Calculated properties

hybrid DFT (HSE06) gives Li$_2$Hg$_2$GeTe$_5$ [#5] a theoretical band gap of 1.39 eV. DFT (r2SCAN) gives the titanium molybdenum hydride Ti$_2$Mo$_3$H$_2$ [#139] a volume of 11.9 Å³ per atom. DFT (r2SCAN) gives Mg3W2TeO12 [P2/c] a formation energy of -2.37 eV per atom. DFT (r2SCAN) gives SrCdZnO3 [Cmcm] a density-of-states mass of the electrons of 0.35 mₑ, an electron mass in the lightest direction of 0.32 mₑ, an electron mass in the heaviest direction of 0.41 mₑ, an electrons' distance to the next band at their edge of 2.11 eV, a density-of-states mass of the holes of 1.82 mₑ and a hole mass in the lightest direction of 0.55 mₑ. r2SCAN+rVV10 predicts that CsCuCdSb4 [I-4m2] has a net magnetic moment of 0.00 μB per atom. the Wannier-Mott model (on r2SCAN's masses and permittivity) gives Li10N3Br [P-6m2] a radius of the exciton by the Wannier-Mott model of 6.3 Å and a binding energy of the exciton by the Wannier-Mott model of 0.255 eV. r2SCAN+rVV10 predicts that HgPSe$_2$S [#2] has a hole mass in the heaviest direction of 1.58 mₑ, a density-of-states mass of the holes of 0.88 mₑ, a holes' distance to the next band at their edge of 0.57 eV and a holes' least distance to the next band, among the states near their edge of 0.44 eV. DFT (r2SCAN) gives the lithium platinum hydride Li$_3$Pt$_2$H$_3$ [#139] a volume of 9.9 Å³ per atom. DFT (r2SCAN) predicts that rhombohedral PbZrO3 [R3m] has a net magnetic moment of 0.00 μB per atom. DFT (r2SCAN) gives the lanthanum rhodium germanide LaRhGe$_2$ [#63] a net magnetic moment of 0.00 μB per atom. DFT (r2SCAN) gives yttrium monoselenide [#194] a states at Fermi level of 0.228 per eV per atom. the Bethe-Salpeter equation (on r2SCAN's bands) predicts that CuNbO2F2 [Cmcm] has a binding energy of the lowest singlet exciton by the Bethe-Salpeter equation of 0.422 eV, a height of the first bright exciton above the lowest singlet of 0.000 meV, a total oscillator strength of the first bright exciton of 0.72 per nm³, a best-polarised oscillator strength of the first bright exciton of 2.2 per nm³ and a height of the lowest singlet exciton above the lowest triplet of 25.0 meV. DFT-PBE predicts that intermetallic LiPdCu [#65] has a formation energy of -0.28 eV per atom. r2SCAN+rVV10 with independent particles and HSE06's gap predicts that NaBa2CuO4 [I4/mmm] has an electronic permittivity by independent particles of 4.12, a spread of the onset of absorption between polarisations of 0.22 eV, a limiting solar efficiency of a film 500 nm thick of 5.7 % and an absorption coefficient at 589 nm of 0.00 per μm. anisotropic Eliashberg theory in r2SCAN predicts that the palladium copper hydride PdCuH [#123] has a superconducting temperature by anisotropic Eliashberg theory in r2SCAN of 2.2 K. DFT (r2SCAN) predicts that Na$_2$SiH$_6$ [#164] has a formation energy of -0.14 eV per atom.